compound; symmetry; functional; avg. NN distance at the O site (4 neighbors) [Å]
C₂F₆O; No. 11; rev-vdW-DF2; 1.818
InBiO2; C2/c; r2SCAN; 2.281
FePO; No. 14; r2SCAN; 2.003